Benchmark for hcp Sr

### Density
| source | value | notes |
|---|---|---|
| measured | 2.55 g/cm³ | hcp, 521 K, X-ray |
| measured | 2.543 g/cm³ | hcp, 688 K |
| DFT-PBEsol | 2.78 g/cm³ | calculated |
| DFT-r2SCAN | 2.55 g/cm³ | calculated |
| DFT-PBE | 2.633 g/cm³ | calculated |

### Lattice constant a
| source | value | notes |
|---|---|---|
| measured | 4.32 Å | β, hcp |
| measured | 4.31 Å | β, hcp, high-temperature phase, 215-605 C |
| measured | 4.28 Å | β (hcp), phase stable above 486 K |
| DFT-r2SCAN | 4.287 Å | calculated |
| DFT-PBEsol | 4.179 Å | calculated |
| DFT-PBE | 4.249 Å | calculated |

### Lattice constant c
| source | value | notes |
|---|---|---|
| measured | 7.06 Å | β, hcp |
| measured | 7.05 Å | β, hP2, above 213 °C |
| DFT-PBE | 7.068 Å | calculated |
| DFT-r2SCAN | 7.168 Å | calculated |
| DFT-PBEsol | 6.912 Å | calculated |